Computed values

| Compound | Symmetry | Theory | Opposite-spin valence band edge below the VBM [eV] | Width of the fully spin-polarized energy window above the CBM [eV] |
|---|---|---|---|---|
| BaMo2(P2O7)2 | C2/c | r2SCAN+U | 0.33 | 0.02 |
| CuNb2O6 | C2 | r2SCAN+U | 0.31 | 1.03 |
| In2USnBr8 | P-1 | r2SCAN+U | 0.01 | 0.98 |
| Ba2GaWO6 | R-3m | r2SCAN+U | 2.43 | 0.40 |
| MnF3 | P321 | r2SCAN+U | 2.41 | 2.65 |
| K3Li2RuF9 | P-3m1 | r2SCAN | 0.74 | 1.83 |
| MgMn5Br12 | C2/m | r2SCAN+U+rVV10 | 0.14 | 0.22 |
| Ce2H2BrCl3 | P3m1 | r2SCAN+rVV10 | 2.46 | 0.83 |